Task: estimate the HSE06 result for Zn on Sn's site in rutile SnO2 (P42/mnm) (charge 0, spin 1, about C2v symmetry, nucleus: Sn with 6 O at 2.01 to 2.08 Å, 4.71 Å from the atom with the most spin, mean of 2 alike) (remark: a lower, rearranged state exists; the isotropic part lacks core polarization).
Answer: ¹¹⁹Sn isotropic hyperfine parameter 7.12 MHz and ¹¹⁹Sn dipolar hyperfine coupling T (A∥ = a_iso + 2T) 0.14 MHz

Q: What does r2SCAN give for missing O atom with N added, near the boundary of amorphous SiO2 on amorphous InGaZnO4 (model 2) (0.5 Å into the amorphous SiO2 from interface 2) (remark: one site in one model; one charge is only metastable; includes a wider rearrangement of the stack; an unsure charge correction; the same calculation in HSE06 missed its lab check)?
A: The E(+4/+3) − E_V, with E_V of amorphous InGaZnO4 is -0.18 eV.

Task: estimate the harmonic transition-state theory on optB88-vdW//rev-vdW-DF2 result for Si3H8* dissociation to SiH3SiH2SiH2* and H* on CH3CH(CH3)O-precovered (4.4 nm⁻²), Si-terminated C54-TiSi2(111) (1.36 nm² cell) (remark: the same calculation in rev-vdW-DF2 missed its lab check on clean surfaces' barriers; the layer has a lower arrangement that the search missed; the saddle has no imaginary mode on a rigid slab; the surface itself rearranges; counts from the reactant's rearranged layer; the top may be too high, as its layer is in a higher form than the reactant's; the search may have missed a lower arrangement of the layer; the barrier may be too low, as DFT didn't follow the whole path).
Answer: log10 of the reactive uptake coefficient at 300 °C, excluding site blocking by the layer -22.3

Task: estimate the r2SCAN with half a core hole result for an O atom (neighbours Ga at 1.84 Å (which has 4 O), Ga at 1.84 Å (4 O), Zn at 2.05 Å (4 O); 2.13 Å from the defect) at an O vacancy (charge +2; the missing O was bonded to 1 Ga and 2 Zn; nearest metals Ga at 1.9 Å, Zn at 2.9 Å, Ga at 2.9 Å, Zn at 3.0 Å and Zn at 3.1 Å) in amorphous Ga-Zn oxide (Ga:Zn = 2:1) (1 eV broadening, energy scale calibrated to ZnO's measured peak) (remark: such values missed their lab check; a learned potential made the glass).
Answer: O K-edge absorption onset at a cross section of 0.25 Mb 532.39 eV, centroid energy of the O K-edge absorption spectrum between 528 and 548 eV 539.26 eV, O K-edge XANES peak energy (peak 1 of 3) 534.0 eV, absorption peak position E_peak at the O K edge (peak 2 of 3) 536.6 eV and hν at O K-edge XAS peak 3 of 3 542.1 eV

Task: estimate the HSE06 ΔSCF on r2SCAN+rVV10 geometries result for a Cl atom (bonded to Ge, and to Hf of the surface) of intact adsorbed GeCl4 on OH-terminated amorphous HfO2 (6.7 OH nm⁻²) (coverage 0.84 per nm²) (remark: not checked against measurements; one small patch, and a learned potential made the glass; at best metastable, as a reacted form is lower).
Answer: E_B(Cl 2p3/2) − E_B(Cl 2p3/2, Cl bonded to Ge in GeCl4 gas) -3.42 eV

Q: What does ωB97M-V/C-PCM//B3LYP-D4 with no outer waters give for [Au(C2H5NO2)(OH)(H2O)2]²⁺ + C2H4NO2⁻ = [Au(C2H4NO2)2]⁺ + 3 H2O (aqueous) (ligand, in any protonation state: glycinate) (remark: the same calculation in ωB97M-V/SMD missed its lab check)?
A: The log stability constant (log₁₀ K) at 25 °C is 44.6.

Task: estimate the rev-vdW-DF2 result for monolayer boron phosphide on a polar monolayer of α-In2Se3-type Ga2S3 (2×2 on √3×√3 cells, rotated by 30°, the polar layer strained to fit, the polar layer's dipole away from boron phosphide, which lies on its sixfold side) (remark: not checked against measurements; rough, as the gap is nearly or fully closed).
Answer: perpendicular distance between facing atomic planes of neighbouring layers 3.520 Å and change in electrostatic potential from the vacuum below to the vacuum above -1.018 V

Task: estimate the harmonic transition-state theory on RPBE//rev-vdW-DF2 result for the reaction SiH4* → SiH3* + H* on Si-terminated CoSi2(111) precovered with 2.7 Me-amd per nm² (1.49 nm² cell, Me-amd: N,N'-dimethylacetamidinate) (remark: the layer rearranges into a lower form than its reference; the layer has a lower arrangement that the search missed; counts from the reactant's rearranged layer; the reactant is unbound in this method, so this means little).
Answer: log10(k_f/s⁻¹) at 200 °C 0.2, log10(k_f/s⁻¹) at 300 °C 2.2 and log10(k_f/s⁻¹) at 400 °C 3.6

Q: What does transition-state theory with Eckart tunneling on ωB97M-V//ωB97X-D3(BJ) give for the gas-phase protolysis AlH(CH3)2 + CH3C(O)OH → Al(CH3C(O)O)(CH3)2 + H2 (remark: this method missed its lab check on rates; in ωB97M-V at 300 °C it's limited by collisions, so only an upper bound; overstated, as the saddle lies below the reactants)?
A: The log10(k_∞/k_coll) at 100 °C is 0.0, the log10(k_∞/k_coll) at 200 °C is 0.0, the log10(k_∞/k_coll) at 300 °C is 0.0 and the log10(k_∞/k_coll) at 400 °C is 0.0.

Task: estimate the r2SCAN+rVV10 result for the etch step (*Si)Si(OH)3 + H2O(g) → *SiH + Si(OH)4(g) (H2O breaking the last Si-Si back bond; once the site has reacted with 2 H2O) on Si0.5Ge0.5(100)-(2×1), with one H on each dimer atom (at the Si that starts bonded to O at 1.63, O at 1.64, O at 1.64 and Si at 2.35 Å, whose 2.35 Å bond breaks, 1.22 nm² cell) (remark: its k-points omit Γ, so the gap may be too wide; one random arrangement of the alloy).
Answer: E_HOMO (slab, before reaction, vs. vacuum) -5.15 eV and pre-reaction lowest unoccupied energy level of the slab with respect to vacuum -3.35 eV

Q: What does HISS give for F_O in amorphous In-Ga-Zn-O (In:Ga:Zn = 3:1:2) (at an O site originally bonded to Ga at 1.90 Å, In at 2.04 Å, In at 2.20 Å) (remark: a learned potential made the glass; not checked against measurements; one site in one model)?
A: The Fermi level, counted upwards from the conduction band minimum, at which the ion takes two electrons and parts into a neutral O vacancy and a distant ion (charge +1) is 0.25 eV.

Task: estimate the r2SCAN+rVV10 result for the band of the Si-N stretch of NH2 bonded to Si (the lower in wavenumber of 2 such; one mode per cell) at the reacting site after the step N-HfCl(NH2)2* + NH3 → N-Hf(NH2)3* + HCl (earlier: HfCl4 binds at N-H and loses Cl as HCl, then NH3 replaces the grafted group's Cl with NH2, releasing HCl (twice)) on β-Si3N4(0001) covered with NH2 (6.0 nm⁻²) and NH (6.0 nm⁻²) (1.5 nm² cell) (remark: such values missed their lab check in r2SCAN+rVV10; the product may have lower forms; less sure, as it couples to atoms that were held).
Answer: band position (harmonic approximation) 807 cm⁻¹ and vibrational wavenumber in the harmonic approximation with hydrogen exchanged for deuterium 774 cm⁻¹

Task: estimate the LAK on r2SCAN geometries result for a Ga atom (bonded to 6 O; 3.60 Å from the defect) at an O vacancy (charge 0; the missing O was bonded to 2 In and 1 Ga; nearest metals Ga at 1.5 Å, In at 1.9 Å, In at 2.4 Å, In at 3.2 Å and Ga at 3.3 Å) in a-InGaO (In:Ga = 2:1) (remark: such values missed their lab check; a learned potential made the glass).
Answer: quadrupole interaction constant C_Q of the ⁷¹Ga nucleus 19.8 MHz

Q: What does r2SCAN+rVV10 give for the etch step (*Si)2(*SiH)SiH + F2(g) → (*Si)2SiHF + *SiHF (F2 breaking the Si-Si dimer bond; doped with As; As in place of a subsurface Si, two bonds from the site) on dimerized Si(100)-(2×1) with one terminal Si-H bond per dimer atom (1.18 nm² cell) (remark: a state is metallic, and so sensitive to the k-mesh; for very heavy doping, and the dopant's effect is uncertain by about 0.1 eV)?
A: The shift in the out-of-plane dipole per cell relative to the pre-step surface (positive toward vacuum, after reaction and loss of any volatile product) is -0.22 e Å.

Task: estimate the LDA + Landauer transport result for the (21-31) twin boundary in hcp Ti (remark: the same calculation in r2SCAN missed its lab check; may depend on the cell's size; its magnetic state is unsure).
Answer: specific resistance 2.68 fΩ m², average reflection probability R 63.2 % and area-normalised Landauer conductance, G/A 0.2358 ×10¹⁵ S/m²

Task: estimate the binary-encounter-Bethe (BEB) theory on G0W0 levels//ωB97X-D3(BJ) result for gaseous PFBr (name: bromofluorophosphorus) (remark: this method missed its lab check).
Answer: maximum total EI cross section 8.44 Å²